LaMnNiSi2 (I-4m2)
functional: r2SCAN
interband ε2 (0.5 eV): 28
interband ε2 (0.75 eV): 22
interband ε2 (1 eV): 17
interband ε2 (1.25 eV): 15
interband ε2 (1.5 eV): 18
interband ε2 (2 eV): 17